Computed values

- hydroxylated monoclinic HfO2(-111), with 2.3 terminal OH and 2.3 bridging OH per nm², surface Hf atom (bonded to 6 O, and to O of the adsorbate; 1.6 Å below the adsorbate-free surface's top heavy atom) beside the adsorbed product of the step O-Hf(NEtMe)3* + H2O → O-Hf(NEtMe)2(OH)* + HNEtMe (earlier: Hf(NEtMe)4 binds at O-H and loses NEtMe as HNEtMe), coverage 0.76 per nm²: r2SCAN+rVV10 (remark: the product may have lower forms) shortest bond length Hf-O 2.01 Å, longest bond length Hf-O 2.22 Å, bond length Hf-O (to the adsorbate) 2.17 Å